{"compound": "VSI", "space_group": "P2_1/m", "method": "r2SCAN+rVV10 fit to orders", "magnon bandwidth by the fit to orders [meV]": 485, "Curie-Weiss temperature by the fit to orders [K]": 1135, "mean-field ordering temperature by the fit to orders [K]": 1135}
{"compound": "Sc2SeS2", "space_group": "C2/c", "method": "diffusion Monte Carlo on cohesion (with LDA's fixed nodes, against r2SCAN+rVV10)", "correction by diffusion Monte Carlo to the cohesive energy [eV per atom]": -0.28}
{"compound": "FeCo2Rh2", "space_group": "P4/m", "system": "(1 1 1) surface", "method": "r²SCAN", "remark": "perhaps lowered by a distortion", "surface energy [J/m2]": 2.26}
{"compound": "Ag12Au4Te7Se", "space_group": "P1", "method": "HSE06 with spin-orbit coupling", "theoretical band gap [eV]": 0.37}
{"compound": "Na2AgCr2O8", "space_group": "P-1", "method": "r2SCAN+U", "density [g/cm³]": 3.63, "energy above competing phases [meV/atom]": 6}
{"compound": "Mn3Ir2Al", "space_group": "Fd-3m", "method": "r²SCAN", "largest atomic moment [μB]": 3.97, "magnetisation [T]": 0.01, "size of the spin polarisation at Fermi level [%]": 4, "lead of parallel spins over the best other order [meV per magnetic atom]": -166}
{"compound": "PbAu2O4", "space_group": "P2_1/m", "system": "ISPIN = 1", "method": "r2SCAN+rVV10", "density [g/cm³]": 9.03, "cohesive energy [eV/atom]": 3.65}
{"compound": "ordered Mg0.6Zn0.4O", "space_group": "Cmcm", "method": "r²SCAN", "volume [Å³/atom]": 9.5}
{"compound": "BaZnO", "space_group": "Cmcm", "method": "r²SCAN", "formation energy [eV/atom]": -1.76}
{"compound": "chalcopyrite CdSiAs2", "method": "derived from G₀W₀@HSE06", "widening of HSE06's gap by G0W0 [eV]": 0.23}
{"compound": "BiGaSe2", "space_group": "R-3m", "method": "r2SCAN+D4", "shear modulus [GPa]": 31, "Young's modulus [GPa]": 74}
{"compound": "K3Si3N5", "space_group": "P-1", "method": "G₀W₀@r2SCAN", "least direct gap by G0W0 from r2SCAN [eV]": 4.48, "excess of the least direct gap over the band gap by G0W0 from r2SCAN [eV]": 0.05}
{"compound": "BiScSnO5", "space_group": "Pnma", "method": "r2SCAN+rVV10", "density [g/cm³]": 6.97, "energy above competing phases [meV/atom]": 145, "cohesive energy [eV/atom]": 5.31}
{"compound": "NaFeGa4O8", "space_group": "Cm", "method": "r2SCAN+U", "shear modulus [GPa]": 73, "Young's modulus [GPa]": 193}
{"compound": "RhVS4", "space_group": "C222_1", "method": "r2SCAN+rVV10", "magnetic moment [μB/atom]": 0.00}
{"compound": "Cr3O8", "space_group": "P-3", "method": "r2SCAN+U", "density [g/cm³]": 3.09, "energy above competing phases [meV/atom]": 78}
{"compound": "Cs6GaSb3", "space_group": "P2_1/m", "method": "HSE06", "bulk modulus in HSE06 [GPa]": 11, "shear modulus in HSE06 [GPa]": 7, "Young's modulus in HSE06 [GPa]": 17}
{"compound": "Th2Tc3Fe", "space_group": "C2/m", "method": "r²SCAN", "magnetic moment [μB/atom]": 0.00}
{"compound": "Cu2HgSn2O4", "space_group": "Pm", "method": "r2SCAN+rVV10", "density [g/cm³]": 8.71, "energy above competing phases [meV/atom]": 67, "cohesive energy [eV/atom]": 4.27, "states at Fermi level [per eV per atom]": 0.10}
{"compound": "Fe7Al8", "space_group": "C222_1", "method": "PBEsol", "bulk modulus [GPa]": 133}
{"compound": "RbKMnV2O7", "space_group": "P42/mnm", "method": "r2SCAN+U", "largest atomic moment [μB]": 4.03, "magnetisation [T]": 0.00, "lead of parallel spins over the best other order [meV per magnetic atom]": -1}
{"compound": "Ag2ZnSnS4", "space_group": "I-42m", "method": "r²SCAN", "volume [Å³/atom]": 22.9}
{"compound": "CaZrSe3", "space_group": "Pnma", "method": "r²SCAN", "formation energy [eV/atom]": -1.80}
{"compound": "GdIrO3", "space_group": "Pnma", "method": "r²SCAN", "density [g/cm³]": 11.17, "energy above competing phases [meV/atom]": 85, "cohesive energy [eV/atom]": 6.16}